Simulation summary

At the r2SCAN level, HfTiZn2 (P4/mmm, No. 123) shows a N(EF) of 0.42 per eV per atom.
According to r2SCAN, OsSbSe (P21/c, No. 14) has a formation energy per atom of -0.24 eV atom⁻¹.
According to r2SCAN, Pd9AlSn2 (P4/mmm) has an incompressibility of 171 GPa.
At the r2SCAN level, Pd3Pt4Sb (I4/mmm, No. 139) shows an average QTAIM charge of Pd of 0.05 e, an average QTAIM charge of Pt of -0.29 e and an average QTAIM charge of Sb of 1.01 e.
According to r2SCAN, NiAu2Zn5 (I4/mmm) has a wavelength of the dip in reflectivity of 580 nm and a reflectivity at the dip of 54 %.
According to r2SCAN, Sn-119 Mossbauer data on BaLaMg2Sn2 (P-3m1, No. 164) has an isomer shift at Sn nuclei (CaSnO3 or SnO2 standard) of 1.80 mm/s, a ΔEQ(Sn) of -0.02 mm/s, a Vzz(Sn) of 0.27 ×10²¹ V/m² and an EFG asymmetry parameter η at the Sn site of 0.00.
At the r2SCAN+rVV10 level, CsLiHg2Br6 (R-3, No. 148) shows a hole eff. mass (ab plane) of 2.0 m_e.
According to r2SCAN, Rb2Hf6O13 (C2/m, No. 12) has an average Bader volume of Rb of 25.7 Å3, an average Bader volume of Hf of 10.5 Å3 and an average Bader volume of O of 15.8 Å3.